Ni5Ga6 in Immm, #71, (001)-oriented surface, 11.9 Å thick film
functional: HSE06
work function φ: 4.71 eV

NbMo2Se4Te2, chromium dopant on a molybdenum site (Cr_Mo) (next to 6 Se) in a sheet, sublattice concentration 1/6
functional: r2SCAN+rVV10
remark: doubtful: the cells may differ in a second way, such as a distortion that only some of them made, so their differences needn't come from the stated change
work function φ: 5.36 eV

Pd3Au3Cu2 in Immm, #71, (100)-oriented surface, 5.9 Å thick film
functional: PBEsol
work function φ: 5.16 eV

Al3PAsSb in C2221, #20, (100)-oriented surface, 8.7 Å thick film
functional: r2SCAN
work function φ: 4.78 eV

YMnSiN in P4/nmm, #129, (100)-oriented surface, 3.6 Å thick film
functional: HSE06
remark: doubtful
work function φ: 3.39 eV

VPtS2Se2 in C2/m, #12, two-dimensional (2D) nanosheet, 2L
functional: r2SCAN
work function φ: 5.71 eV

Sc4AsSe3 in I4/mmm, #139, (100)-oriented surface, 5.4 Å thick film
functional: vdW-DF2
work function φ: 3.72 eV

Ca2Ag in I4/mmm, #139, (100)-oriented surface, 5.5 Å thick film
functional: r2SCAN+SOC
work function φ: 3.17 eV

Sc5ZrAu4 in P4/mmm, #123, (110)-oriented surface, 9.3 Å thick film
functional: r2SCAN
work function φ: 3.56 eV

La3In2Ga2 in C2/m, #12, (010)-oriented surface, 10.4 Å thick film
functional: HSE06
work function φ: 3.07 eV

ordered Ag2Te0.5Se2.5 in I4/m, #87, (110)-oriented surface, 6.2 Å thick film
functional: optB88-vdW
work function φ: 5.32 eV

HfRuPtSi2 in I-4m2, #119, (100)-oriented surface, 3.9 Å thick film
functional: PBEsol
work function φ: 4.69 eV

PtNi2 in I41/amd, (001) surface, 5.5 Å film
functional: PBEsol
work function φ: 5.38 eV

MnPdTe4 in C2/m, #12, (010)-oriented surface, 6.0 Å thick film
functional: HLE17
work function φ: 5.80 eV

Pt2Zn4AlSi, (11-20) film, about 10 Å thick (on the ordered crystal's own axes), with Ni for the outermost Pt
functional: PBEsol
work function φ: 4.71 eV

Cr2ZrS4, (001) film, about 11 Å thick (on the ordered crystal's own axes)
functional: PBEsol
work function φ: 4.49 eV

CaAuAs, slab cut parallel to the (11-20) plane, ~11 Å thick, indexed on the ordered crystal's axes, outermost As replaced by Sb
functional: HSE06
remark: doubtful
work function φ: 3.78 eV

ErMn2Si2 in I4/mmm, #139, (100)-oriented surface, 5.7 Å thick film
functional: PBEsol
work function φ: 4.01 eV

CoAg in P3m1, #156, (11-20)-oriented surface, 6.7 Å thick film
functional: HSE12
remark: doubtful: the cells may be in different spin or electronic states, so their differences needn't come from the stated change
work function φ: 3.96 eV

Ta4SiSe8 in F-43m, (001) surface, 5.2 Å film
functional: rVV10
work function φ: 4.60 eV

CoRh2Te4, slab cut parallel to the (001) plane, ~12 Å thick, indexed on the ordered crystal's axes, outermost Te replaced by S
functional: r2SCAN
work function φ: 5.17 eV

Ir2NiO6 in P42/mnm, #136, (001)-oriented surface, 4.6 Å thick film
functional: BEEF-vdW
remark: doubtful
work function φ: 5.39 eV

CrBr2 in P42/mnm, (001) surface, 3.7 Å film
functional: PBEsol
work function φ: 4.81 eV

RuSb in Pnma, #62, (010)-oriented surface, 3.8 Å thick film
functional: HSE06
work function φ: 4.85 eV

BaCu2Al in R-3m, #166, (10-10)-oriented surface, 6.2 Å thick film
functional: PBEsol
work function φ: 3.08 eV

TiV3 in Cmcm, #63, (010)-oriented surface, 8.6 Å thick film
functional: PBEsol
work function φ: 4.70 eV

Y2Au2Bi in P4/mbm, #127, (100)-oriented surface, 11.8 Å thick film
functional: PBEsol
work function φ: 3.64 eV

CoPt5 in Cmmm, #65, (010)-oriented surface, 5.8 Å thick film
functional: r2SCAN+rVV10
work function φ: 5.53 eV

LuHCl in R-3m, #166, two-dimensional (2D) nanosheet, 3L
functional: HSE06+D3(BJ)
remark: doubtful
work function φ: 2.84 eV

ScSbSe2Te, arsenic dopant on a tellurium site (As_Te) (next to 3 Sb) in a sheet, sublattice concentration 1/6
functional: HSE06
remark: doubtful
work function φ: 5.38 eV

TaMn4Al3 in P4/mmm, #123, (110)-oriented surface, 10.6 Å thick film
functional: HISS
work function φ: 4.39 eV

Ru2Ni2Cu3 in R3m, #160, (11-20)-oriented surface, 6.4 Å thick film
functional: PBEsol
work function φ: 4.64 eV